crystal	space group	method	result	experiment
Al4In4P4SbAs3	Cm, #8	SevenNet-l3i5 (machine-learned potential)	VRH shear modulus G 30.29 GPa; VRH Young's modulus 77.27 GPa; highest Γ-point phonon frequency of the simulation cell 382.7 cm⁻¹; mixing energy relative to InAlPAs and InAlPSb in the Pm structure -0.605 meV per atom; VRH Poisson's ratio 0.276; Vickers hardness (empirical model) 4.573 GPa	-
Pb3HgNa4Li8	Pm-3m, #221	PET-OMat-S (machine-learned potential)	VRH shear modulus G 13.72 GPa; VRH Young's modulus 33.62 GPa; highest Γ-point phonon frequency of the simulation cell 291.7 cm⁻¹; mixing energy relative to Li2NaPb and Li2NaHg in the Fm-3m structure -0.180 meV per atom; VRH Poisson's ratio 0.225; polycrystalline P-wave velocity 2.886 km/s	-
Al4Ga2P3Sb3	Pm, #6	PET-OMat-S (machine-learned potential)	VRH shear modulus G 33.44 GPa; VRH Young's modulus 84.20 GPa; highest Γ-point phonon frequency of the simulation cell 398.3 cm⁻¹; VRH Poisson's ratio 0.259; Vickers hardness (empirical model) 5.050 GPa; polycrystalline P-wave velocity 5.153 km/s	-
wurtzite magnesium selenide	-	PET-MAD-S 1.6 (machine-learned potential)	VRH shear modulus G 17.34 GPa; VRH Young's modulus 46.37 GPa; second-order elastic constant C11 72.92 GPa; second-order elastic constant C12 37.17 GPa; second-order elastic constant C13 33.59 GPa; second-order elastic constant C33 72.61 GPa	-
InAl3As4	P-43m, #215	PET-OMAD-S (machine-learned potential)	VRH shear modulus G 31.93 GPa; VRH Young's modulus 81.98 GPa; mixing energy relative to InAs and AlAs in the F-43m structure 9.444 meV per atom; VRH Poisson's ratio 0.284; Vickers hardness (empirical model) 4.821 GPa; polycrystalline P-wave velocity 4.980 km/s	-
Sn4PbSe5	I4/mmm, #139	GGA-PBE	VRH shear modulus G 28.14 GPa; VRH Young's modulus 70.64 GPa; second-order elastic constant C11 84.22 GPa; second-order elastic constant C12 48.44 GPa; second-order elastic constant C13 11.56 GPa	-
HgMnRb2F6	Fm-3m, #225	PET-OMat-S (machine-learned potential)	VRH shear modulus G 18.49 GPa; VRH Young's modulus 49.58 GPa; second-order elastic constant C11 84.02 GPa; second-order elastic constant C12 35.91 GPa; second-order elastic constant C44 15.49 GPa; VRH Poisson's ratio 0.341	-
thallium gallium ditelluride	I4/mcm, #140	GGA-PBEsol	VRH shear modulus G 16.55 GPa; VRH Young's modulus 41.72 GPa; second-order elastic constant C11 43.02 GPa; second-order elastic constant C12 19.43 GPa; second-order elastic constant C13 17.84 GPa; second-order elastic constant C33 70.18 GPa	-
Bi3SbSeS2Te3	Cm	PET-MAD-S 1.6+D3(BJ) (machine-learned potential)	VRH shear modulus G 15.59 GPa; VRH Young's modulus 39.86 GPa; highest Γ-point phonon frequency of the simulation cell 232.7 cm⁻¹; mixing energy relative to Bi3SbS3Te3 and Bi3SbSe3Te3 in the Cm structure -4.591 meV per atom	-
MoSiC2	R3m, #160	PET-OMat-S (machine-learned potential)	VRH shear modulus G 66.31 GPa; VRH Young's modulus 179.3 GPa; second-order elastic constant C11 291.6 GPa; second-order elastic constant C12 133.3 GPa; second-order elastic constant C13 147.6 GPa; second-order elastic constant C33 399.2 GPa	-
Pb6C4SnGe	C2, #5	PET-OMat-S (machine-learned potential)	VRH shear modulus G 26.78 GPa; VRH Young's modulus 69.28 GPa; highest Γ-point phonon frequency of the simulation cell 427.4 cm⁻¹; mixing energy relative to Pb3C2Ge and Pb3C2Sn in the C2221 structure 6.519 meV per atom; VRH Poisson's ratio 0.293; polycrystalline P-wave velocity 3.298 km/s	-
scandium orthoaluminate	R32, #155	MACE-MPA-0 (machine-learned potential)	VRH shear modulus G 97.54 GPa; VRH Young's modulus 249.9 GPa; second-order elastic constant C11 350.8 GPa; second-order elastic constant C12 144.8 GPa; second-order elastic constant C13 108.7 GPa; second-order elastic constant C33 297.9 GPa	ScAlO3 (perovskite, Pnma): shear modulus = 140 GPa (isotropic aggregate value)